When a Zn atom (neighbours O at 1.95, 1.98 and 1.99 Å; H at 1.67 Å; nearest metal Zn at 3.00 Å; 1.67 Å from the defect) at an O vacancy holding one H (charge +1; as H on metal; the missing O was bonded to 1 In and 3 Zn; nearest metals Zn at 1.9 Å, Zn at 2.0 Å, In at 2.3 Å, Zn at 2.6 Å and Zn at 3.4 Å) in amorphous indium-zinc oxide (1:2 In:Zn) is calculated with r2SCAN ΔSCF (remark: not checked against measurements; a learned potential made the glass; without the cell's charged background, about 0.2 eV higher per unit of positive charge), the Zn 2p BE shift vs. mean Zn BE of the defect-free film is 0.27 eV.
We ran PBEsol ΔSCF on HSE06 geometries on a Zn atom (bonded to 4 O at 1.94 to 2.19 Å; 2.5 Å from the defect's centre; 1.1 Å into the amorphous InGaZn4O7 from the interface) at an O vacancy with added H (charge +3; 1.0 Å into the amorphous HfO2 from the interface) in a stack of a-HfO2/a-InGaZn4O7 stack (remark: atoms' shifts narrowly missed their lab check; one small model of the interface; includes a wider rearrangement of the stack; atoms move off their sites; the passivant doesn't stay bonded at the defect) and found that its core-level shift (CLS) of Zn 2p from its mean binding energy inside the pristine (defect-free) amorphous InGaZn4O7 is 0.53 eV, its Zn 2p binding energy shift due to initial-state effects, relative to the line averaged over the interior of the amorphous InGaZn4O7 before the defect is introduced is 0.49 eV and its Zn 2p CLS, screening part (ref. mean line inside defect-free a-InGaZn4O7) is 0.04 eV.
We ran LAK ΔSCF on r2SCAN geometries on a Zn atom (with a share of the trapped electrons; neighbours O at 1.94, 2.05 and 2.06 Å; nearest metal Zn at 2.52 Å; 2.62 Å from the defect) at interstitial H (charge -1; as a hydroxyl; nearest metals Ga at 2.2 Å, Ga at 2.5 Å, Zn at 2.6 Å, Zn at 2.6 Å and Zn at 2.9 Å) in amorphous gallium-zinc oxide (1:5 Ga:Zn) (remark: not checked against measurements; a learned potential made the glass; it may ionize in a larger cell; metals trap two of the electrons, and in HSE06 such forms are almost never as stable as charge +1; without the cell's charged background, about 0.2 eV higher per unit of positive charge) and found that its Zn 2p BE shift vs. mean Zn BE of the defect-free film is -0.18 eV.
When a Zn atom (neighbours O at 1.96, 2.00, 2.06 and 2.14 Å; H at 1.67 Å; nearest metal In at 3.00 Å; 1.67 Å from the defect) at interstitial H (charge -1; as H on metal; nearest metals Zn at 1.7 Å, In at 1.9 Å, In at 2.7 Å, In at 3.1 Å and In at 3.2 Å) in amorphous indium-zinc oxide (2:1 In:Zn) is calculated with HSE06 ΔSCF on r2SCAN geometries (remark: not checked against measurements; a learned potential made the glass; usually not the lowest form at this charge; without the cell's charged background, about 0.2 eV higher per unit of positive charge), the Zn 2p BE shift vs. mean Zn BE of the defect-free film is -0.46 eV.
We ran r2SCAN ΔSCF on a Zn atom (with a share of the trapped electrons; neighbours O at 1.94 and 1.98 Å; nearest metal Zn at 2.43 Å; 3.74 Å from the defect) at an O vacancy holding one H (charge -1; as H on metal; the missing O was bonded to 2 Ga and 2 Zn; nearest metals Ga at 1.8 Å, Zn at 2.2 Å, Ga at 2.4 Å, Zn at 3.3 Å and Ga at 3.6 Å) in amorphous indium gallium zinc oxide with an atomic ratio of In:Ga:Zn = 1:3:2 (remark: not checked against measurements; a learned potential made the glass; metals trap two of the electrons, and in HSE06 such forms are almost never as stable as charge +1; without the cell's charged background, about 0.2 eV higher per unit of positive charge) and found that its Zn 2p BE shift vs. mean Zn BE of the defect-free film is 0.41 eV.
We ran HSE06 ΔSCF on r2SCAN geometries on a metal with a share of the trapped electrons at an O vacancy holding one H (charge -1; with two electrons trapped on metals) in amorphous indium gallium zinc oxide with an atomic ratio of In:Ga:Zn = 1:3:6 (remark: not checked against measurements; a learned potential made the glass; without the cell's charged background, about 0.2 eV higher per unit of positive charge; most sites may ionize in a larger cell; some sites include a lasting rearrangement of the glass; most sites are probably less stable than at charge +1) and found that its average Zn 2p binding energy shift for 21 sites occupied by Zn, with respect to the Zn average in the defect-free film is -0.20 eV, its minimum Zn 2p core-level shift (CLS) across 21 Zn sites, referenced to the mean Zn binding energy in the defect-free film is -0.89 eV and its Zn 2p binding energy minus its mean over Zn atoms in the defect-free film, highest of 21 sites where the atom in question is Zn is 0.33 eV.
When a Zn atom (with a share of the trapped electrons; neighbours O at 1.92, 2.05 and 2.29 Å; nearest metal Ga at 2.33 Å; 4.18 Å from the defect) at interstitial H (charge -1; as a hydroxyl; nearest metals Zn at 2.4 Å, Zn at 2.4 Å, Zn at 2.5 Å, Zn at 2.6 Å and Ga at 2.7 Å) in amorphous gallium-zinc oxide (1:1 Ga:Zn) is calculated with LAK ΔSCF on r2SCAN geometries (remark: not checked against measurements; a learned potential made the glass; metals trap two of the electrons; includes a lasting rearrangement of the glass; without the cell's charged background, about 0.2 eV higher per unit of positive charge), the Zn 2p BE shift vs. mean Zn BE of the defect-free film is -0.13 eV.
When a Zn atom (neighbours O at 1.91, 1.93, 2.00 and 2.03 Å; nearest metal Ga at 2.84 Å; 2.54 Å from the defect) at an O vacancy (charge +2; the missing O was bonded to 3 Ga and 1 Zn; nearest metals Ga at 1.9 Å, Ga at 2.3 Å, Zn at 2.5 Å, Ga at 2.8 Å and Ga at 3.0 Å) in amorphous Ga-Zn oxide (Ga:Zn = 5:1) is calculated with LAK ΔSCF on r2SCAN geometries (remark: not checked against measurements; a learned potential made the glass; includes a lasting rearrangement of the glass; without the cell's charged background, about 0.2 eV higher per unit of positive charge), the Zn 2p BE shift vs. mean Zn BE of the defect-free film is -0.20 eV.
When a Zn atom (neighbours O at 1.97, 1.98 and 2.01 Å; H at 1.58 Å; nearest metal Zn at 2.72 Å; 1.58 Å from the defect) at interstitial H (charge -1; as H on metal; nearest metals Zn at 1.6 Å, Zn at 1.8 Å, Zn at 2.2 Å, Zn at 3.3 Å and Zn at 3.3 Å) in amorphous indium-zinc oxide (1:5 In:Zn) is calculated with LAK ΔSCF on r2SCAN geometries (remark: not checked against measurements; a learned potential made the glass; usually not the lowest form at this charge; includes a lasting rearrangement of the glass; without the cell's charged background, about 0.2 eV higher per unit of positive charge), the Zn 2p BE shift vs. mean Zn BE of the defect-free film is 0.05 eV.
When a Zn atom (neighbours O at 1.99, 2.01, 2.03 and 2.08 Å; nearest metal Zn at 2.96 Å; 2.26 Å from the defect) at interstitial H (charge +1; as a hydroxyl; nearest metals Zn at 2.3 Å, Zn at 2.3 Å, Zn at 2.6 Å, In at 2.6 Å and In at 2.8 Å) in amorphous indium-zinc oxide (1:1 In:Zn) is calculated with HSE06 ΔSCF on r2SCAN geometries (remark: not checked against measurements; a learned potential made the glass; without the cell's charged background, about 0.2 eV higher per unit of positive charge), the Zn 2p BE shift vs. mean Zn BE of the defect-free film is 0.46 eV.
When a Zn atom (neighbours O at 1.94, 1.97, 2.10, 2.20 and 2.30 Å; nearest metal Zn at 2.48 Å) in amorphous indium gallium zinc oxide with an atomic ratio of In:Ga:Zn = 2:1:3 (no defects, quench #4) is calculated with LAK ΔSCF on r2SCAN geometries (remark: not checked against measurements; a learned potential made the glass), the Zn 2p BE shift vs. mean Zn BE of the defect-free film is -0.29 eV.
When a Zn atom (neighbours O at 1.94, 1.98, 2.01 and 2.10 Å; nearest metal Ga at 2.90 Å; 2.41 Å from the defect) at interstitial H (charge +1; as a hydroxyl; nearest metals Zn at 2.4 Å, In at 2.7 Å, In at 2.8 Å, Zn at 2.9 Å and Ga at 3.2 Å) in amorphous indium gallium zinc oxide with an atomic ratio of In:Ga:Zn = 1:4:1 is calculated with r2SCAN ΔSCF (remark: not checked against measurements; a learned potential made the glass; without the cell's charged background, about 0.2 eV higher per unit of positive charge), the Zn 2p BE shift vs. mean Zn BE of the defect-free film is 0.58 eV.